crystal & case & theory & remark & E$_{seg}$ relative to a substitutional site in bulk Ru (negative if bound) [eV] \\
\hline
Ge at the hcp Ru Σ7 (21-30)[0001] symmetric tilt GB & X_Ru substitutional at the GB, distance to GB plane 1.1 Å, one X atom per 0.61 nm² & DFT-r2SCAN & this method missed its lab check & -0.63 \\